DFT results

compound, symmetry, case, functional, remark, result
MnFePtPd, "Pmmm, No. 47", -, r²SCAN, -, net magnetization 0.00 μ_B/atom
Fe7Co4Ni3, Pm, +2.25% shear strain between [001] and [010], GGA-PBEsol, -, net magnetization 1.82 μ_B/atom
Sr3HfTiO7, "I4mm, No. 107", "+1.5% strain along [001], no Poisson relaxation", GGA-PBEsol, -, average nearest-neighbor distance 2.139 Å; minimum distance from O to its nearest neighbors 1.931 Å; d_max from O to its first coordination shell 2.113 Å
MgMnZnN3, "Cc, No. 9", -, GGA-PBE, -, net magnetization 0.33 μ_B/atom
Sr2PbSnO6, "C2/m, No. 12", under biaxial strain of +1.5% in the (001) plane, optB88-vdW, -, E(ε) − E(0) 3.330 meV atom⁻¹; average of the two in-plane principal stresses (tension taken as positive) 2.631 GPa
GaVCGe, "P3m1, No. 156", -, GGA-PBEsol, doubtful, ΔHf 0.60 eV atom⁻¹
SnZn4S5, "I-4m2, No. 119", -, GGA-PBEsol, doubtful, hole effective mass (harmonic mean over directions) 1.542 m_0
GaIn3O6, Cm, +2.4% biaxial strain in the (001) plane, GGA-PBE, -, d_max from In to its first coordination shell 2.569 Å; lattice strain Δd/d0 of the (001) planes -1.206 %